DFT results

wurtzite ZnTe (P63mc), neutral Te vacancy, 36-atom cell, Te-rich; PBE (remark: doubtful: it includes the strain energy of another functional's geometry); ΔEf 2.67 eV
4H-tin(IV) selenide (P6_3mc, No. 186), neutral selenium vacancy (site 1 of 2), in-plane strain: -3% biaxial, plane: (0001), cell size: 24 atoms, μ_Se at the Se-rich limit; PET-OMat-S+D3(BJ) (machine-learned potential); ΔEf 1.38 eV
Nb4C3 (R-3m), neutral C vacancy (site 2 of 2), 28-atom cell, Nb-rich; PBEsol; ΔEf -0.38 eV
hexagonal MoTaSe4 (P-6m2, No. 187), neutral molybdenum vacancy, pure-element reservoirs, 24-atom supercell; PET-MAD-S 1.6 (machine-learned potential) (remark: doubtful: it includes the strain energy of another functional's geometry); ΔEf 5.11 eV